First-principles data

1. monoclinic Ta2LiH6 (No. 12): r2SCAN mean Bader charge (Li) 0.89 e, mean Bader charge (Ta) 1.50 e, mean Bader charge (H) -0.65 e
2. Y6Ge2BiSe3 (C2/m): r2SCAN+rVV10 resistivity times mean free path along worst axis 49.6 ×10⁻¹⁶ Ω m²
3. LaNiCu2Zn (Imm2): r2SCAN shear modulus 23.4 GPa, Young's modulus 64.8 GPa, Poisson ratio 0.39, density 7.66 g/cm³, hydrostatic bulk modulus 92.9 GPa, universal anisotropy index 1.5
4. monoclinic AgGaO5Se (No. 15): r2SCAN shifted to the HSE06 gap refractive index at 589 nm (at 15° from a) 1.95, refractive index at 589 nm (along b) 1.96, refractive index at 589 nm (at 38° from c) 1.98
5. monoclinic AuPtPdLa2 (No. 11): r2SCAN mean interband ε2 from 800 to 2500 nm 34
6. orthorhombic ZnTe2O5 (No. 60): r2SCAN shifted to the HSE06 gap refractive index at 589 nm (along a) 2.17, refractive index at 589 nm (along b) 2.21, refractive index at 589 nm (along c) 2.24
7. AgCd3(CO3)4 (C2): HSE06 sizes of the largest moments within atomic spheres (Ag) 0.40 μB, sizes of the largest moments within atomic spheres (O) 0.11 μB
8. Ti6BBi2 (P-62m): r2SCAN computed band gap 0.00 eV
9. orthorhombic PbRb2O3 (No. 62): HSE06 computed least direct gap 2.74 eV, computed band gap with spin-orbit coupling 2.74 eV, computed least direct gap with spin-orbit coupling 2.74 eV
10. Pt3CuZn4 (I4/mmm): r2SCAN elastic constant (C11) 249 GPa, elastic constant (C12) 140 GPa, elastic constant (C13) 155 GPa, elastic constant (C33) 213 GPa, elastic constant (C44) 80.1 GPa, elastic constant (C66) 93.4 GPa
11. tetragonal GaPt5Mg2B2 (No. 127): r2SCAN reflectance (450 nm) 52 %, reflectance (550 nm) 56 %, reflectance (633 nm) 54 %, reflectance (650 nm) 54 %
12. tetragonal Tl2SeBr4Cl2 (No. 139): r2SCAN+rVV10 shifted to the HSE06 gap refractive index at long wavelengths 2.51, electronic permittivity 6.28, refractive index at 589 nm 2.79, birefringence at long wavelengths 0.175, birefringence at 589 nm 0.322, onset of direct absorption at 1 per μm 2.70 eV